Calculated properties

rSCAN gives N1 S3 Sc4 in Pm-3m (remark: doubtful: it includes the strain energy of another functional's geometry) a ΔE_mix vs. Fm-3m ScS and Fm-3m ScN of 217.0 meV atom⁻¹.
rSCAN predicts that N1 S1 Sc2 in P4/mmm (remark: doubtful: it includes the strain energy of another functional's geometry) has a ΔE_mix vs. Fm-3m ScS and Fm-3m ScN of 321.0 meV atom⁻¹.